Simulation summary

Crystal & Symmetry & System & Functional & Remark & Computed lowest direct band-gap energy E_dir [eV] \\
\hline
Zn3Bi2S2Cl8 & C2/m, #12 & (001) biaxial strain, ε = -1.5% & PBE+D3(BJ) & - & 2.875 \\
ordered AlTe0.25Se0.5S0.25 & P3m1, #156 & - & PBE0@PBE & - & 2.806 \\
SnSi3CGe3 & Cm, #8 & - & HSE06@PBE & doubtful: the step to a band edge, which was taken from another method's bands, may not hold here & 0.502 \\
ordered Ge0.75Si0.25O2 & R-3, #148 & +1.6% strain applied along the [1-100] axis & PBE0@PBE & - & 3.886 \\
MgSnO3 & R32, #155 & +1.2% strain applied along the [11-20] axis & DFT (LDA) & - & 2.398 \\
Pb2BiNbO6 & Amm2, #38 & (010) biaxial strain, ε = -1% & DFT-PBE & - & 2.060 \\
InZnSiN3 & Cc, #9 & (001) biaxial strain, ε = +2.4% & HSE06@PBE & - & 3.028 \\
LiGaAsCl & I212121, #24 & (010) biaxial strain, ε = +2% & r²SCAN+D3(BJ) & - & 1.494 \\